| formula | space group | case | functional | remark | result |
|---|---|---|---|---|---|
| Hf2Pd4Si4Zr | C2/m | Pd_i (q = 0) center, supercell size: 33 atoms, reference: pure elements | OFR2 | doubtful: it includes the strain energy of another functional's geometry | E_f 2.23 eV |
| C2Hf3N2Zr | P4mm | V_Hf (q = 0) center (site 3 of 3), supercell size: 32 atoms, reference: pure elements | r2SCAN | doubtful | E_f 3.91 eV |
| LiRbTe | P4/nmm | Cs_Rb center, substituted fraction x = 1/16 | r2SCAN | - | ΔE_sub 0.03 eV |
| ScAu5 | P-62m | (10-10) surface, 17.3 Å film | WC | doubtful: it includes the strain energy of another functional's geometry | surface formation energy 1.50 J/m2 |
| NiPd3Zn2(010) surface | Cmmm | film 6.3 angstroms in thickness | r2SCAN | doubtful | surface formation energy 1.50 J/m2 |
| CuHf4Pd | P4/mmm | H_i (q = 0) center, 54-atom host supercell | LDA | - | DOS near E_F (about ±0.4 eV) 0.634 states/eV per atom |
| Ag4CuMg5(110) surface | P4/mmm | film 9.1 angstroms in thickness | HSE06 | - | work function φ 3.99 eV |
| GeMg2O6Si | P1 | V_Mg (q = 0) center (4-fold site), 30-atom host supercell | rev-vdW-DF2 | - | theoretical energy of the lowest unoccupied state relative to the highest occupied state 0.441 eV |
| AlCu7(11-20) surface | R-3m | film 5.2 angstroms in thickness | r2SCAN | doubtful: the k-mesh, or the interpolation on it, may be too coarse | DOS near E_F (about ±0.2 eV) 0.331 states/eV per atom |
| In2NP | P3m1 | H_i (q = 0) center, supercell size: 32 atoms, reference: pure elements | LDA | doubtful: it includes the strain energy of another functional's geometry | E_f -0.51 eV |
| InScSe2(11-20) surface | R3m | film 3.8 angstroms in thickness | PBEsol | - | electron affinity χ 3.67 eV |
| AgSSb | Pnma | O_S center, substituted fraction x = 1/8 | r2SCAN+rVV10 | - | theoretical energy of the lowest unoccupied state relative to the highest occupied state 0.130 eV |
| Ir3MgY3Zn2 | Amm2 | - | PBEsol | - | volume per atom 18.9 Å³ per atom |
| AuPt4 | - | film with its surfaces parallel to the (101) planes, approximately 10 Å thick, {531} in cubic notation, with palladium replacing the outermost platinum | r2SCAN | - | work function φ 4.83 eV |
| AgHfNb(100) surface | P4/nmm | film 6.8 angstroms in thickness | MACE-MPA-0 (machine-learned potential) | - | surface formation energy 1.67 J/m2 |
| Ni2Pd(100) surface | Immm | film 6.5 angstroms in thickness | r2SCAN | doubtful: it includes the strain energy of another functional's geometry | surface formation energy 2.07 J/m2 |
| C8Mo5Nb2Ta | Pm | - | r2SCAN | - | theoretical VBM–CBM gap 0.00 eV |
| InN3ScY | P4/nmm | V_N (q = 0) center (next to 1 In and 5 Y), supercell size: 48 atoms, reference: pure elements | PBEsol | doubtful | E_f 2.78 eV |
| HfTi2C3 | I4/mmm | - | r2SCAN | - | lattice parameter a 3.152 angstrom; c lattice constant 13.29 angstrom; D_calc 7.803 g/cm^3; nearest-neighbor distance averaged over all atoms 2.149 angstrom; min. internuclear distance 2.109 angstrom |
| In3Mg4Pt4Zn | P-43m | - | PBEsol+SOC | doubtful: it includes the strain energy of another functional's geometry | E_mix (ref. MgPtIn and MgPtZn, both F-43m) 11.62 meV per atom |
| CoSi2Ta2 | C2/m | - | HSE06 | - | DOS near E_F (about ±0.4 eV) 0.329 states/eV per atom |
| InMg5Pt6(001) surface | Immm | film 6.3 angstroms in thickness | r2SCAN | - | surface formation energy 1.61 J/m2 |
| Ba6Ni5O15 | R32 | - | PBEsol+SOC | - | maximum site-projected spin moment 1.472 μB; largest single-atom μ_orb (magnitude) 0.098 μB |
| CuSe3TlZr(110) surface | Cmcm | film 11.0 angstroms in thickness | HSE06 | - | theoretical VBM–CBM gap 1.59 eV |
| C4MoSi3(010) surface | Cm | film 4.6 angstroms in thickness | HSE06 | - | ionization potential 4.97 eV |
| Cu3Mg3Y(0001) surface | P6_3/m | film 6.5 angstroms in thickness | r2SCAN | - | work function φ 3.70 eV |
| Al3GaLi4Pt4Ti4 | I4mm | - | HSE06 | doubtful: it includes the strain energy of another functional's geometry | E_mix (ref. LiTiPtGa and LiTiPtAl, both P4/nmm) 0.695 meV per atom |
| GaInPd2(11-20) surface | P6_3/mmc | film 8.3 angstroms in thickness | PBEsol | - | surface formation energy 1.32 J/m2 |
| Al3RuSc3Sn2 | P-62m | - | PBEsol | - | lowest zone-center optical phonon frequency (negative if imaginary) 115.4 cm^-1 |
| Au5Co3CuIn6 | Cm | dopants close together | HISS | doubtful | net μ_spin per cell 11.86 μB |
| Ca3Mg4Y2 | P-3m1 | - | HSE06 | - | theoretical VBM–CBM gap 0.00 eV |
| CdCl6K4 | R-3c | Hg_Cd center, substituted fraction x = 1/4 | PBEsol | - | lattice parameter a 11.99 angstrom; c lattice constant 14.79 angstrom; ⟨d_NN⟩ (dopant site, 6-fold coordination) 2.674 angstrom; lattice volume change on a per-atom basis 0.209 % |